Task: estimate the r2SCAN+SOC result for ZrNi5As (space group P4/mmm).
Answer: electronic density of states near the Fermi level (within about 0.4 eV) 0.418 states/eV per atom

Task: estimate the PBEsol result for SrScPt2Zn (space group I-4m2).
Answer: electronic density of states near the Fermi level (within about 0.4 eV) 0.536 states/eV per atom

Task: estimate the HSE12 result for HfZrAg2 (space group P4mm).
Answer: electronic density of states near the Fermi level (within about 0.4 eV) 0.407 states/eV per atom, shear modulus (VRH average) 56.41 GPa, E_Hill 145.9 GPa, elastic stiffness coefficient c11 169.0 GPa, elastic stiffness coefficient c12 92.86 GPa and elastic stiffness coefficient c13 95.45 GPa

Task: estimate the r2SCAN+rVV10 result for substitutional Pb on the Ga site (Pb_Ga) in TaV2Ga (space group P4/mmm) (1 in 8).
Answer: electronic density of states near the Fermi level (within about 0.4 eV) 0.801 states/eV per atom

Task: estimate the PBEsol result for Fe substituting for Pt in Ir3Pt (space group P4/mmm) (1 in 8).
Answer: electronic density of states near the Fermi level (within about 0.4 eV) 1.019 states/eV per atom, spin polarization near EF 1.46 %, total magnetic moment per cell 2.999 Bohr magnetons and maximum local spin moment 2.831 Bohr magnetons

Q: What does HSE06 give for N substituting for O in BaCuO2 (space group P4/mmm) (1 in 16) (remark: doubtful)?
A: The electronic density of states near the Fermi level (within about 0.4 eV) is 0.214 states/eV per atom.

Q: What does MS0 give for the neutral S vacancy (V_S) in Zr4InC2S (space group P-6m2) (32-atom cell)?
A: The electronic density of states near the Fermi level (within about 0.4 eV) is 0.282 states/eV per atom.

Task: estimate the r2SCAN result for a neutral Sn-on-Zn antisite defect (Sn_Zn) (site 1 of 3) in Ba2Zn4AlSn3 (space group P-4m2) (30-atom cell).
Answer: electronic density of states near the Fermi level (within about 0.4 eV) 0.263 states/eV per atom

Task: estimate the r2SCAN result for substitutional C on the N site (C_N) (site 2 of 3) in Nb2MoN3 (space group P-6m2) (1 in 24).
Answer: electronic density of states near the Fermi level (within about 0.4 eV) 0.389 states/eV per atom

Q: What does WC give for Mn4VFeAl2 (space group P4/mmm) (remark: doubtful)?
A: The electronic density of states near the Fermi level (within about 0.4 eV) is 0.882 states/eV per atom, the spin polarization near EF is -31.91 % and the maximum local spin moment is 1.430 Bohr magnetons.

Q: What does PBEsol give for a neutral P vacancy (next to 2 Ga and 2 In) in In3GaP2Sb2 (space group Pm) (32-atom cell)?
A: The electronic density of states near the Fermi level (within about 0.4 eV) is 0.220 states/eV per atom.

Task: estimate the r2SCAN result for substitutional Si on the Ga site (Si_Ga) (site 1 of 3) in Sr2Cu3Ga4Ge (space group P-4m2) (12.5% Si).
Answer: electronic density of states near the Fermi level (within about 0.4 eV) 0.370 states/eV per atom